DFT results

## BaSrAl8 in Cmmm
DFT-PBEsol results
atomic volume: 22.4 Å³ per atom